Within PBEsol, L21 Cu2ZnAl is found to have a room-temperature resistivity of 4.7 uOhm cm.
BN [F-43m, no. 216] (under uniaxial strain of +2.4% in the [111] direction) was studied in HSE06+BSE, where its n at 589 nm including e–h interaction equals 2.248. As measured, unstrained BN (zincblende, F-43m) has a refractive index of 2.117 (nominally at 540-590 nm).
Within revTPSS, Al3BP4 [Amm2, no. 38] is found to have an average volume per atom of 18.3 A^3/atom.
Within r2SCAN, Hg2CdSTe2 [Cm] is found to have a lowest optical-branch frequency at the BZ center (negative for an imaginary mode) of 19.29 cm^-1.
Within WC, In2Ga3AlAs6 [P-4m2, no. 115] is found to have an average volume per atom of 25.0 A^3/atom.
Within HSE06, Li5CuO4 [C2/m] (-1.5% biaxial strain in the (100) plane) is found to have a lowest optical-branch frequency at the BZ center (negative for an imaginary mode) of 263.1 cm^-1.
Within r2SCAN, ScPdCuGe2 [I-4m2] is found to have a length of lattice vector a of 3.936 Å, a c of 10.60 Å, a crystal density of 7.287 g/cc, an average nearest-neighbor distance ⟨d_NN⟩ of 2.533 Å, a shortest Ge nearest-neighbour distance of 2.367 Å and a longest Ge–neighbour distance in the first coordination sphere of 2.454 Å.
LuHfPd2 [Pm, no. 6] was studied in SOGGA, where its average volume per atom equals 18.8 A^3/atom.
Within PBEsol, Nb4AsP3 [C2, no. 5] is found to have a lowest optical-branch frequency at the BZ center (negative for an imaginary mode) of 145.8 cm^-1.
Sc2Ru3Sn [Cmmm, no. 65] was studied in HSE12s, where its average volume per atom equals 16.0 A^3/atom.
Na2TlInBr4 [P2/m, no. 10] (under uniaxial strain of -3% in the [100] direction) was studied in HSE06 (remark: without LO-TO splitting), where its highest phonon wavenumber at q = 0 (without LO–TO splitting) equals 148 cm^-1.
Ba2V2O7 [C2/m, no. 12] was studied in HSE06+BSE, where its binding energy E_bind of the lowest momentum-direct exciton equals 2.316 eV, its lowest bright exciton energy equals 3.125 eV and its n at 589 nm including e–h interaction equals 1.911.